DFT results

PBEsol run on Ta (Im-3m), interstitial S at the 1/2⟨111⟩ screw dislocation, Burgers vector 1/2⟨111⟩, line along ⟨111⟩, one defect per 8.5 Å of line finished: S nearest-neighbour distance at the dislocation core = 2.34 Å, Löwdin charge on S at the dislocation core = 0.25 e, distance of the lowest-energy site from the dislocation core centre = 1.2 Å, excess Voronoi volume of its most stable site in the clean dislocation core = 1.8 %